Calculated properties

DFT (r2SCAN) run on MnCuSn (space group I4mm), at 8 GPa finished: near-Fermi-level density of states (DOS, window half-width ≈ 0.2 eV) = 0.509 states/eV per atom, mean magnitude of the group velocity on the Fermi surface = 4.697 10⁵ m/s, near-EF spin polarization = -54.75 %, maximum site-projected spin moment = 3.711 Bohr magnetons
PET-OMat-S (machine-learned potential) run on Ta2Nb3 (space group I4/mmm), on the lattice of Ta2Mo3 finished: C44 = 17.63 GPa, ν_VRH = 0.448, isotropic aggregate VP = 4.805 km/s, S-wave velocity of the polycrystalline material = 1.474 km/s, θD from the mean sound velocity = 195.9 K; vs measured: unstrained Nb0.6Ta0.4 (alloy, Im-3m): Debye temperature = 260 K
hybrid DFT (HSE06) run on Mn2IrO4 (space group P2/m) (remark: doubtful: it includes the strain energy of another functional's geometry) finished: ΔE vs. Cmmm order = 40.84 meV atom⁻¹
DFT (LDA) run on LaNbB4 (space group P6/mmm) finished: formation enthalpy = -0.6 eV atom⁻¹
DFT (r2SCAN) run on TiCr2MnO8 (space group Cm) finished: a-axis length = 11.90 Å, lattice constant b = 3.746 Å, cell parameter along the c axis = 6.234 Å, crystal density = 4.185 g/cm^3, mean NN distance = 1.816 Å, β (conventional cell) = 107.0 degrees
DFT (PBEsol) run on La2Rh4FeP3 (space group P-4m2) finished: S-wave velocity of the polycrystalline material = 2.937 km/s, θD from the mean sound velocity = 384.4 K
DFT (r2SCAN) run on AgPbI3 (space group Cmcm) finished: calculated band gap Eg = 1.9 eV
rigid-ion Morse (force field) run on Li8SnGeO8 (space group Amm2), [010]–[001] shear strain: +3% finished: E_strain = 0.898 meV atom⁻¹, shear stress = 0.933 GPa